Computed values

compound	symmetry	case	functional	remark	work function [eV]
NbPdSi	#189	(101̄0) facet, 9.2 Å thick film	mBEEF	-	4.36
Co₂NiAl₅	#107	(100) facet, 4.0 Å thick film	GGA-PBEsol	-	4.50
InAlPSb	P21/m	(010) surface, 9.9 Å film	r²SCAN	-	4.48
Sc₂InSe	#166	(112̄0) facet, 5.4 Å thick film	DFT-LDA	-	3.54
ScHfIrPd	#216	(110) facet, 4.6 Å thick film	r²SCAN	-	3.70
Cr₄Al	-	thin film exposing the (110) face, t_film ≈ 9 Å, surface ∥ parent {310}_cubic, outermost Cr → V	DFT-LDA	-	4.01
MgAuIn	#216	(110) facet, 11.4 Å thick film	DFT-LDA	-	4.05
Mg2CuAl	P63/mmc	(0001) surface, 12.6 Å film	GGA-PBEsol	-	2.87
Ni₃In₄	#12	(110) facet, 3.9 Å thick film	GGA-PBEsol	-	4.07
LaPdAuIn	#160	(112̄0) facet, 9.4 Å thick film	r2SCAN+SOC	-	3.70
SrMgPdSi2	I-4m2	(100) surface, 4.2 Å film	HSE	-	2.69
Hf₃S₃Se₂Te	-	neutral vacant S site in a sheet, cell size N_atoms = 36	r²SCAN	doubtful	4.58
TiTaAl₂C₄	#12	(010) facet, 7.7 Å thick film	DFT-LDA	-	5.03
Hf₄AlP	#97	(100) facet, 6.5 Å thick film	GGA-PBEsol	-	3.26
NbWS₃Se	#11	nanosheet, 1-layer	MS1	doubtful	5.95
Y4Ir2Pd	R-3m	(10-11) surface, 4.1 Å film	HSE	-	2.32
In₂Al	#15	(001) facet, 8.9 Å thick film	HISS	-	4.01
Sc₃Ru₂Al	#123	(101) facet, 9.2 Å thick film	HSE	-	3.56
ordered Mg₀.₇₅Zn₀.₂₅Ga	#71	(100) facet, 6.0 Å thick film	r²SCAN	-	3.38
Y₃NiSn₅	#189	(101̄0) facet, 6.6 Å thick film	SG4	-	3.10
ZrTiN	#12	(001) facet, 19.7 Å thick film	r²SCAN	-	3.76
Ba₃LaO₄	#12	(010) facet, 9.4 Å thick film	HISS	-	2.55
GeSiC	Cm	(010) surface, 8.3 Å film	optB88-vdW	doubtful: the cell may not be fully relaxed	4.65
Ir₃B₂	#43	(010) facet, 12.0 Å thick film	r²SCAN	-	5.17